perovskite compound BaSnO₃, film orientation: (001), biaxial strain: 0%, space group: I4/mcm, axes: pseudocubic with a ≤ b, single domain, fixed strain, 0 K by DFT-LDA (remark: not checked against measurements; its symmetry isn't settled) => large-signal εr (E ⊥ film plane, ±1 MV/cm) 20.5, induced out-of-plane polarisation at a field of 1 MV/cm 1.73 μC/cm², volumetric energy storage density (ESD) at 1 MV/cm applied across the film thickness 0.86 J/cm³
polar Pca2₁ phase of Hf₀.₅Zr₀.₅O₂ with 6.25 cat.% Sc and compensating vacancies on 1.56% of O sites, (001) film, biaxial strain ε = -2%, one quasi-random cation arrangement in a Hf₁₅Zr₁₅Sc₂O₆₃ cell by r2SCAN+rVV10 (remark: not checked against measurements) => unit-cell parameter a 5.136 Å, b 4.939 Å, cell length c 5.142 Å
isolated neutral La–Tl atom pair, lowest-energy state found, classical scattering from the repulsive branch, as a function of c.m. collision energy by scalar-relativistic PBE0 (remark: not checked against measurements) => momentum-transfer cross section at 100 eV 6.23 Å², momentum-transfer cross section at 300 eV 4.00 Å², momentum-transfer cross section at 1000 eV 2.34 Å², momentum-transfer cross section at 3000 eV 1.31 Å²
Si, V_Si–Oᵢ, N↑ − N↓ equivalent to 0 μB at q = 0 and 1 μB at q = -1 by HSE06 hybrid DFT (remark: such values missed their lab check) => energy released on relaxing charge state 0 from the equilibrium geometry of charge state -1 to its own 0.15 eV, HR factor, q = 0, starting at the q = -1 geometry 10, ħΩ (charge 0, 0/-1 configuration coordinate) 14 meV, energy released on relaxing charge state -1 from the equilibrium geometry of charge state 0 to its own 0.18 eV, HR factor, q = -1, starting at the q = 0 geometry 11, ħΩ (charge -1, 0/-1 configuration coordinate) 16 meV
hydroxylated β-Ga₂O₃(010) with a terminal-OH coverage of 5.8 per nm² and a bridging-OH coverage of 5.8 per nm², reaction O-H* + ZrCl4 → O-ZrCl3* + HCl (first ligand exchange), 1.37 nm² surface cell by RPBE//r2SCAN+rVV10 (remark: r2SCAN+rVV10 missed its lab check on barriers; other bonds change too) => Ea from the adsorbed state 1.11 eV, ΔE‡ measured from the infinitely separated reactants 0.33 eV, energy barrier of the reverse surface reaction, from adsorbed products 0.32 eV, overall barrier height, largest energy difference between any state and a later, higher one, counting desorption 1.11 eV
gas-phase dissociative ionization e⁻ + ZnEtF → ZnEt + F⁺ + 2 e⁻ by PBE0-D3(BJ)//ωB97X-D3(BJ) (remark: not checked against measurements) => thermodynamic energy threshold E_thr at 0 K 22.74 eV
reaction Al(C2H5)* → Al* + C2H5* on Al/Sc-terminated Al3Sc(111) precovered with 13.8 Al per nm², surface cell area 1.16 nm² by harmonic transition-state theory on rev-vdW-DF2 (remark: this method missed its lab check on clean surfaces' barriers; the saddle has no imaginary mode on a rigid slab) => decadic logarithm of the forward rate coefficient in s⁻¹ at 200 °C 4.4, decadic logarithm of the forward rate coefficient in s⁻¹ at 300 °C 5.8, decadic logarithm of the forward rate coefficient in s⁻¹ at 400 °C 6.7, log10 of the reverse rate coefficient in s⁻¹ per surface site at 300 °C, for unit coverages of the reacting species 8.7
aqueous half-reaction [MoO2F2(H2O)2] + e⁻ ⇌ [MoOF2(OH)2]⁻ + H2O by r2SCAN-D4/SMD//B3LYP-D4 with 12 explicit outer waters (remark: the method's mean absolute error on like measurements is 0.30 V) => standard reduction potential on the SHE scale -0.30 V
gaseous ZnMe(OEt), name: ethoxo(methyl)zinc by ωB97M-V without VV10//ωB97X-D3(BJ) => μ 1.48 D
reaction IrO(chd)* → Ir(chd)* + O* on Ir(111), chd: 1,3-cyclohexadiene by rev-vdW-DF2 (remark: this method missed its lab check) => Ea from the adsorbed reactant 0.37 eV
an interstitial N2 molecule in amorphous In-Ga-Zn oxide (In:Ga:Zn = 4:2:3), at a site beside a void where it rests at charge 0 as an N2 molecule, with N bonded to Zn at 2.42 Å, and N bonded to Zn at 2.27 Å, Fermi level at the conduction band minimum, against N2 gas by r2SCAN meta-GGA (remark: a learned potential made the glass; not checked against measurements; without dispersion; one site in one model) => E_form, charge state 0 1.31 eV
initially bare Cu(111), after adsorbing 18.2 H per nm², removal of one surface atom as Cu(g), 0.66 nm² cell by r2SCAN+rVV10 (remark: not checked against measurements; an upper bound) => minimum removal energy over the sites sampled, any ligands coming from the surface 5.31 eV